Calculated properties

| Crystal | Symmetry | System | Functional | Electron affinity χ [eV] | experiment |
|---|---|---|---|---|---|
| (100)-oriented BaMgY₂O₅ surface | #71 | thickness t = 7.5 Å | HSE12 | 1.17 | - |
| Ga4AlAs5 | Cm | (010) surface, 6.0 Å film | r2SCAN+D3(BJ) | 4.80 | - |
| ScOBr | - | Ti substituting for Sc in a sheet, 1 in 8 | r²SCAN | 4.47 | - |
| (101̄0)-oriented wurtzite CdTe surface | - | thickness t = 4.0 Å | r²SCAN | 3.42 | CdTe (zinc blende, F-43m): electron affinity 4.28 eV (300 K) |
| Ag2TeI4 | I4/m | (100) surface, 12.0 Å film | r2SCAN+rVV10 | 5.06 | - |
| Mg2Cd3STe4 | R3m | (11-20) surface, 8.9 Å film | r²SCAN | 3.49 | - |
| (110)-oriented NaSrAs surface | #216 | thickness t = 12.6 Å | SOGGA | 2.75 | - |
| GeAsSe | #12 | 2D slab, 2L | r2SCAN+D3(BJ) | 4.14 | - |
| (010)-oriented LaNb₂O₆ surface | #12 | thickness t = 8.1 Å | r²SCAN | 3.01 | - |
| (111)-oriented vacancy-ordered double perovskite Cs₂HfBr₆ surface | - | thickness t = 12.4 Å | GGA-PBEsol | 2.96 | - |
| (100)-oriented PrSF surface | #129 | thickness t = 3.9 Å | r²SCAN | 4.61 | - |
| marrite (AgPbAsS₃) | - | (001) surface, thickness t = 7.2 Å | GGA-PBEsol | 3.89 | - |